{"compound": "Mg3Y3PdGa2 intermetallic", "space_group": "P31m", "system": "neutral gallium-on-magnesium antisite defect (GaMg), 27-atom supercell, referenced to the pure elements", "method": "HSE06", "remark": "doubtful: it includes the strain energy of another functional's geometry", "defect formation energy [eV]": -0.77}